Simulation summary

crystal & symmetry & theory & result \\
\hline
SrRuSn$_2$ & P2$_1$/m & r2SCAN meta-GGA & electron occupation of the 4d subshell per ruthenium atom 7.7; centroid of the occupied Ru 4d PDOS (E$_F$ = 0) -1.87 eV; electron occupation of the 5s subshell per tin atom 1.5; centroid of the occupied Sn 5s PDOS (E$_F$ = 0) -7.53 eV; electron occupation of the 5p subshell per tin atom 2.9; centroid of the occupied Sn 5p PDOS (E$_F$ = 0) -2.56 eV \\
La4O4ICl3 & P4mm & r²SCAN+rVV10 & electron occupation of the 5d subshell per lanthanum atom 1.2; band center ε_5d − E$_{VBM}$ of occupied La states -2.34 eV; electron occupation of the 4f subshell per lanthanum atom 0.2; band center ε_4f − E$_{VBM}$ of occupied La states -1.43 eV; electron occupation of the 2p subshell per oxygen atom 4.7; band center ε_2p − E$_{VBM}$ of occupied O states -1.68 eV \\
Na3Mg2MoO6 & C2/m & r²SCAN+U & electron occupation of the 4d subshell per molybdenum atom 3.5; band center ε_4d − E$_{VBM}$ of occupied Mo states -4.77 eV; electron occupation of the 2p subshell per oxygen atom 5.2; band center ε_2p − E$_{VBM}$ of occupied O states -3.26 eV \\
ZrTcSb & I4/mmm & r2SCAN meta-GGA & electron occupation of the 5p subshell per antimony atom 3.6; centroid of the occupied Sb 5p PDOS (E$_F$ = 0) -4.11 eV \\
ordered Ti$_7$Ta$_{0.5}$Nb$_{0.5}$ & Amm2 & r2SCAN meta-GGA & electron occupation of the 3d subshell per titanium atom 2.9; centroid of the occupied Ti 3d PDOS (E$_F$ = 0) -1.18 eV; electron occupation of the 5d subshell per tantalum atom 4.2; centroid of the occupied Ta 5d PDOS (E$_F$ = 0) -1.68 eV; electron occupation of the 4d subshell per niobium atom 4.6; centroid of the occupied Nb 4d PDOS (E$_F$ = 0) -1.60 eV \\
HoRuGa$_3$ & Pm-3m & r2SCAN meta-GGA & electron occupation of the 5d subshell per holmium atom 2.4; centroid of the occupied Ho 5d PDOS (E$_F$ = 0) -2.77 eV; electron occupation of the 4d subshell per ruthenium atom 7.4; centroid of the occupied Ru 4d PDOS (E$_F$ = 0) -2.12 eV; electron occupation of the 4s subshell per gallium atom 1.0; centroid of the occupied Ga 4s PDOS (E$_F$ = 0) -6.68 eV \\
Cu3In3Ta2S8 & C2 & r2SCAN meta-GGA & electron occupation of the 3d subshell per copper atom 9.6; band center ε_3d − E$_{VBM}$ of occupied Cu states -2.05 eV; electron occupation of the 5s subshell per indium atom 1.9; band center ε_5s − E$_{VBM}$ of occupied In states -2.83 eV; electron occupation of the 5p subshell per indium atom 0.9; electron occupation of the 5d subshell per tantalum atom 3.8 \\
ZrNbGeC & P-3m1 & r2SCAN meta-GGA & electron occupation of the 4d subshell per zirconium atom 3.0; centroid of the occupied Zr 4d PDOS (E$_F$ = 0) -2.87 eV; electron occupation of the 4d subshell per niobium atom 4.1; centroid of the occupied Nb 4d PDOS (E$_F$ = 0) -3.18 eV; electron occupation of the 4s subshell per germanium atom 1.4; centroid of the occupied Ge 4s PDOS (E$_F$ = 0) -8.72 eV \\